DFT results

r2SCAN predicts that NiAs-type scandium monotelluride (+2% uniaxial strain along [1-100]) has a lowest Γ-point phonon frequency excluding acoustic modes (imaginary reported as negative) of 118.3 cm-1.
PBEsol gives YGe3 [Pm-3m, No. 221] (remark: without LO-TO splitting) an ω_max(Γ) of 201 cm-1.
HSE12s gives AuPd3 [Pmm2, No. 25] a theoretical Eg of 0.00 eV.
HSE12s gives Y2GaSi2 [Immm, No. 71] a mean atomic volume of 20.3 A^3/atom.
PBEsol gives Nb2TaRh [P4/mmm, No. 123] a ΔEf of -0.22 eV atom⁻¹.
r2SCAN predicts that Sr2Zn2Sb2O [P63/mmc, No. 194] has a length of lattice vector a of 4.458 angstrom, a unit-cell parameter c of 19.68 angstrom, a crystal density of 5.546 g/cm^3 and a nearest-neighbor distance averaged over all atoms of 2.475 angstrom.
HISS gives PtCu2Al [P4/mmm] a mean atomic volume of 13.1 A^3/atom.
r2SCAN predicts that Ni3In2Sb [P6/mmm, No. 191] has a crystal density of 8.569 g/cm^3, a nearest-neighbor distance averaged over all atoms of 2.614 angstrom, a length of lattice vector a of 5.184 angstrom, a unit-cell parameter c of 4.391 angstrom and an average distance from the Sb site to its 6 nearest neighbors of 2.592 angstrom.
HSE06 gives HfZr4 [Immm] (-2% biaxial strain in the (010) plane) a mean atomic volume of 22.4 A^3/atom.
rVV10 predicts that hafnium tritelluride [P21/m, No. 11] has a mean atomic volume of 30.2 A^3/atom.
PET-MAD-S 1.6 (machine-learned potential) gives TiTaNb4N6 [P-6m2, No. 187] a ΔEf of -1.43 eV atom⁻¹.
HSE06 predicts that ordered Cd0.25Zn0.75Se0.5Te0.5 [Cm, No. 8] (+3.6% biaxial strain in the (001) plane) has a theoretical minimum vertical band gap of 1.295 eV, a strain energy of 16.18 meV/atom and a mean in-plane stress (negative in compression) of 2.544 GPa.
PET-MAD-S 1.6 (machine-learned potential) predicts that Cs2ThAu2Se4 [C2/m, No. 12] has a mean atomic volume of 33.4 A^3/atom.
r2SCAN gives CdGaAlSe3Te [P1, No. 1] (on the lattice of CdInAlSe3Te) a static dielectric constant κ of 9.7.
optB86b-vdW gives Ta2Nb2CN [P3m1] (-1% biaxial strain in the (0001) plane) a mean density of states in a window of roughly ±0.2 eV centred on EF of 0.393 states/eV per atom, a strain energy of 4.057 meV/atom and a mean in-plane stress (negative in compression) of -4.681 GPa.
SevenNet-l3i5 (machine-learned potential) predicts that Cs2NaZnF6 [Fm-3m, No. 225] (at 8 GPa) (remark: without LO-TO splitting) has an ω_max(Γ) of 431 cm-1.